DFT results

Cu at the (11-23)[1-100] symmetric tilt boundary in hexagonal close-packed Ru, areal solute density 1.21 atoms/nm² by r²SCAN (remark: this method missed its lab check) -> E_seg at the most stable site (reference: most stable site in bulk Ru, negative = bound) -0.69 eV